Within r2SCAN+rVV10, bis(ethylbenzene)molybdenum adsorbed on a full inhibitor layer of acetylacetone (enol) (bound by Hacac → C5H7O2* + ½ H2; 3.4 per nm²), less one molecule per cell, on bare TiN(100) (1.78 nm² cell) (remark: its electronic state is in doubt) is found to have a smallest separation between an Mo atom of the molecule and an H atom of an inhibitor of 3.21 Å, a precursor Mo height above the top non-hydrogen atom of the undisturbed layer of 3.1 Å and a total Bader charge of the adsorbed molecule of 0.01 e.